Simulation summary

inverse spinel MgIn₂O₄ (space group Imma) | DD-RSH-CAM | computed largest E_g near the Fermi energy: 4.298 eV | computed energy of the lowest unoccupied state relative to the highest occupied state: 4.298 eV
alpha-Rb2Te (space group Pnma), (010) surface, 8.2 Å film | HISS | IP: 3.85 eV; vs experiment: Rb2Te (phase not stated): ionisation energy = 3.7 eV (photoemission threshold)
ordered Mg₀.₂₅Cd₀.₇₅Te (space group P4̄3m) | HSE06 | bulk modulus B: 39 GPa
AlGaTeSe₄ (space group I4̄) | HSE06 | bulk modulus B: 17 GPa
PdAu₈, film, in (110) orientation,, around 12 Å thick, {100} surface in the parent cubic setting | SOGGA (remark: doubtful) | DOS near E_F (about ±0.2 eV): 0.266 states/eV per atom
MgCd₂Zn₄S₇ (space group Cm), neutral sulfur vacancy defect (site 1 of 7), 28-atom supercell | WC | computed largest E_g near the Fermi energy: 1.601 eV | computed energy of the lowest unoccupied state relative to the highest occupied state: 1.601 eV
TaNb₂WS₈ (space group Pmm2), phosphorus incorporated on the sulfur sublattice (next to 1 Nb and 2 Ta), site fraction 1/16 | r2SCAN+rVV10 | DOS near E_F (about ±0.4 eV): 0.498 states/eV per atom
TiTa₂WN₄(112̄0) surface (space group P3m1), 5.8 Å slab | r²SCAN | DOS near E_F (about ±0.2 eV): 0.620 states/eV per atom
Ta₂AgF₁₂ (space group P1̄), atomically thin sheet, 1-layer | HSE12s | electron work function: 9.59 eV
RuSbP (space group Pmn21) | SevenNet-0 (machine-learned potential) | lowest Γ-point phonon frequency excluding acoustic modes (imaginary reported as negative): 58.85 cm^-1
KMnO₄(001) surface (space group Pnma), 11.1 Å slab | HISS | IP: 9.29 eV
Mg₃RhPt₂In₃ (space group P6̄2m) | GGA-PBEsol | E_form: -0.52 eV atom⁻¹